[HISS] C-on-Si substitutional center near the interface of SiO2 with the polar basal planes of 4H-SiC, 2.1 Å into the amorphous SiO2 from interface 1, the Si face, (0001), of 4H-SiC against SiO2, at a site bonded to 4 O, Fermi level at the VBM of 4H-SiC, against graphite and Si (remark: one site in one model; includes a wider rearrangement of the stack; not checked against measurements): formation energy of the defect with charge q = 0 = 7.03 eV
[HSE06] wurtzite aluminium nitride [#186], scandium-for-aluminum substitution paired with an yttrium-for-aluminum substitution, lowest-energy structure taken separately for each charge (remark: not checked against measurements): ΔEf (q = -1, EF = E_VBM) at a hydrostatic volume change ΔV/V0 = -1.5% = 442 meV, ΔEf (q = -1, EF = E_VBM) at a hydrostatic volume change ΔV/V0 = +1.5% = -433 meV, ΔE_form (-2% biaxial strain, (001) plane, q = -1, EF at VBM) = 1078 meV, ΔE_form (+2% biaxial strain, (001) plane, q = -1, EF at VBM) = -1162 meV, change in defect formation energy at -1% strain under uniaxial stress along [100] for charge state -1, most favorable orientation, Fermi level at the VBM = 185 meV, change in defect formation energy at +1% strain under uniaxial stress along [100] for charge state -1, most favorable orientation, Fermi level at the VBM = -225 meV
[r2SCAN+rVV10] amorphous SiO2 with 4.1 OH per nm², reaction O-SiH2Me* + H2O → O-SiHMe(OH)* + H2 (co-reactant's ligand exchange; following O-H* + SiH3Me → O-SiH2Me* + H2; the grafted Si is bonded to one O of the surface), 1.45 nm² cell (remark: one patch of a glass that a learned potential made): highest occupied orbital energy E_HOMO of the unreacted slab (vacuum level at zero) = -8.16 eV, E_LUMO − E_vac of the slab before reaction = -2.00 eV, out-of-plane dipole moment change per cell from the starting surface to the transition state (outward positive) = 0.23 e Å
[ωB97X-D3(BJ)] the transition state of the gas-phase insertion VOCl3 + SiF2 → VO(SiClF2)Cl2, singlet path: distance between the V and Cl atoms of the bond being broken = 2.17 Å, Mayer bond index of the breaking V···Cl bond = 1.01, r(V–Si) for the bond being formed = 3.18 Å, Mayer bond order of the forming V-Si bond = 0.24, r(Si–Cl) for the bond being formed = 2.93 Å, Mayer bond order of the forming Si-Cl bond = 0.14
[PBEsol on HSE06 geometries] diamond cubic Si [Fd-3m], interstitial Cl, charge 0, spin 1/2, about C2 symmetry, nucleus: Si with 4 Si at 2.30 to 2.38 Å, 2.37 Å from the atom with the most spin, mean of 2 alike (remark: the cell is far too small for this state; sensitive to the k-mesh; the isotropic part lacks core polarization): A_iso(²⁹Si) = -14.7 MHz, axial component b of the ²⁹Si hyperfine tensor (A∥ = a + 2b) = -1.06 MHz
[DD-RSH-CAM] CuAu-ordered GaAlAs2 [P-4m2], Nb on Al's site, an ordered alloy: emission FWHM at 300 K for electron capture in charge state +1 = 0.20 eV
[r2SCAN ΔSCF on r2SCAN+rVV10 geometries] aminated m-HfO2(001) with 3.8 bridging NH2/nm² and 3.8 bridging OH/nm², O atom (in CO2; bonded to C, and to 2 Hf of the surface) of reacted CO2 (turned into CH2NO2 (with NH2 from the slab, on Hf)), surface coverage 0.95 nm⁻² (remark: not checked against measurements; the surface is metastable, as it has a lower form; other products may be lower): O 1s BE shift (reference: O attached to C in CO2 vapor) = -4.60 eV, ΔBE_initial(O 1s) vs. O bonded to C in CO2(g) = -1.97 eV, electronic relaxation part of the oxygen 1s XPS shift, referenced to O attached to C in CO2 vapour = -2.63 eV
[CCSD(T)//ωB97X-D3(BJ)] gas-phase dissociative ionization e⁻ + BCl2(acac) → BCl(acac) + Cl⁺ + 2 e⁻, acac: acetylacetonato (remark: not checked against measurements): thermochemical threshold at 0 K = 16.20 eV